First-principles data

According to r²SCAN, Na2MnInSe4 (P2/m, no. 10) has a total magnetic moment per atom of 0.5 μB per atom.

According to r²SCAN, Fe2RhGa (F-43m, no. 216) has a total magnetic moment per atom of 1.4 μB per atom.

According to r²SCAN, Sc8CoZn3 (P63mc) has a total magnetic moment per atom of 0.0 μB per atom.

At the r²SCAN+U level, SnMoF6 (P-1) shows a total magnetic moment per atom of 0.0 μB per atom.

According to r²SCAN, Nb4CrSi3 (I4/mcm, no. 140) has a total magnetic moment per atom of 0.0 μB per atom.

According to r²SCAN, MnFePt3 (C2/c, no. 15) has a total magnetic moment per atom of 0.0 μB per atom.

According to r²SCAN, Cu2Cr3GeS8 (R-3m) has a total magnetic moment per atom of 0.0 μB per atom.

According to r²SCAN, UPu3P4 (Pm-3m, no. 221) has a total magnetic moment per atom of 0.0 μB per atom.